Calculated properties

Calculations on trigonal ordered SnS1.5Se0.5 in P3m1 (+2% (0001) biaxial strain) with rev-vdW-DF2 yield an average electron effective mass of 0.34 m_e.
Calculations on orthorhombic C6H10N2O4 in Ibam (pressurized to 2 GPa) with rVV10 yield an average electron effective mass of 3.40 m_e.
With PBEsol, we obtain for Ca3SiO5 in I4/mcm (remark: doubtful) an average electron effective mass of 1.30 m_e.
With rev-vdW-DF2, we obtain for monoclinic In2Se5 in Cc (uniaxial [100] strain of -1%) an average electron effective mass of 0.22 m_e.
With r2SCAN, we obtain for rhombohedral Ba2MgN6Si6O6 in R-3 an average electron effective mass of 0.56 m_e.
Calculations on cubic K2LiGaF6 in Fm-3m with PBEsol yield an average electron effective mass of 0.66 m_e.
Calculations on orthorhombic ordered Ga0.25Al0.75P0.5Sb0.5 in Amm2 (uniaxial [001] strain of -1%) with r2SCAN+D3(BJ) yield an average electron effective mass of 0.20 m_e.
With LDA, we obtain for triclinic PdS6Br2 in P-1 an average electron effective mass of 1.06 m_e.